Simulation summary

* NbAlPbLaO₆ [No. 216], at 10 GPa: DFT-PBE D(E) averaged from about 0.2 eV below to about 0.2 eV above E_F 0.509 states/eV per atom
* SnNiAg₂ [No. 6]: DFT (LDA) D(E) averaged from about 0.2 eV below to about 0.2 eV above E_F 0.411 states/eV per atom
* L21 InCu₂Y: DFT-PBE D(E) averaged from about 0.2 eV below to about 0.2 eV above E_F 0.351 states/eV per atom, average band velocity magnitude at E_F 6.852 10⁵ m/s, shear modulus (VRH average) 36.61 GPa, modulus of elasticity (Hill average) 95.94 GPa, stiffness matrix element C11 121.8 GPa, stiffness matrix element C12 65.62 GPa
* Ni₂SSe [No. 156]: WC D(E) averaged from about 0.2 eV below to about 0.2 eV above E_F 0.835 states/eV per atom, average band velocity magnitude at E_F 4.041 10⁵ m/s